Computed values

La2Rh3IrSi4 [P-4m2] / r2SCAN meta-GGA / L* value 73 / CIELAB a* (+ red, − green) 4 / CIE b* 2 / CIE 1976 a,b chroma 5
Ca2Mg3Ag [P63/mmc] / r2SCAN meta-GGA / L* value 92 / CIELAB a* (+ red, − green) -3 / CIE b* 11 / CIE 1976 a,b chroma 11
Hf3MnCo2 [P4/mmm] / r2SCAN meta-GGA / L* value 75 / CIELAB a* (+ red, − green) 0.00 / CIE b* -4 / CIE 1976 a,b chroma 4
SrCuZn3 [Cmcm] / r2SCAN meta-GGA / L* value 89 / CIELAB a* (+ red, − green) -1 / CIE b* 1 / CIE 1976 a,b chroma 1
Na5Sr3 [P4/mmm] / r2SCAN meta-GGA / L* value 94 / CIELAB a* (+ red, − green) 0.00 / CIE b* 3 / CIE 1976 a,b chroma 3
Ca2PtZn2 [C2/c] / r2SCAN meta-GGA / L* value 83 / CIELAB a* (+ red, − green) 0.00 / CIE b* 13 / CIE 1976 a,b chroma 13
Pt3Cu4 [R-3] / r2SCAN meta-GGA / L* value 84 / CIELAB a* (+ red, − green) 0.00 / CIE b* 7 / CIE 1976 a,b chroma 7
Sc4AsSe3 [Cmmm] / r2SCAN meta-GGA / L* value 46 / CIELAB a* (+ red, − green) 9 / CIE b* -13 / CIE 1976 a,b chroma 16
ErPt2Si2 [P4/nmm] / r2SCAN meta-GGA / L* value 71 / CIELAB a* (+ red, − green) 1 / CIE b* 7 / CIE 1976 a,b chroma 7
Ni4Sb3Se5 [R3] / r2SCAN meta-GGA / L* value 78 / CIELAB a* (+ red, − green) 1 / CIE b* -1 / CIE 1976 a,b chroma 2
TaH2 [Fm-3m] / r2SCAN meta-GGA / L* value 74 / CIELAB a* (+ red, − green) 5 / CIE b* 4 / CIE 1976 a,b chroma 7
NdRu3B2 [P6/mmm] / r2SCAN meta-GGA / L* value 73 / CIELAB a* (+ red, − green) 8 / CIE b* 1 / CIE 1976 a,b chroma 8
FeIrPt2 [Cmmm] / r2SCAN meta-GGA / L* value 86 / CIELAB a* (+ red, − green) -1 / CIE b* 1 / CIE 1976 a,b chroma 1
YbAu [Pm-3m] / r2SCAN meta-GGA / L* value 75 / CIELAB a* (+ red, − green) 8 / CIE b* 19 / CIE 1976 a,b chroma 21
ZrNiBN [P4/nmm] / r2SCAN meta-GGA / L* value 73 / CIELAB a* (+ red, − green) 2 / CIE b* 8 / CIE 1976 a,b chroma 8
Mo2TeSe3 [Pm] / r2SCAN+rVV10 / L* value 68 / CIELAB a* (+ red, − green) -1 / CIE b* -3 / CIE 1976 a,b chroma 3